First-principles data

W3MoSe8 (Pmm2), ε_biax = -2% in the (010) plane by CHGNet 0.3.0+D3(BJ) (machine-learned potential) -> V/N 19 Å^3/atom
CoMnSb (I-4m2) by PET-OMat-S (machine-learned potential) (remark: not the ground state) -> V/N 16 Å^3/atom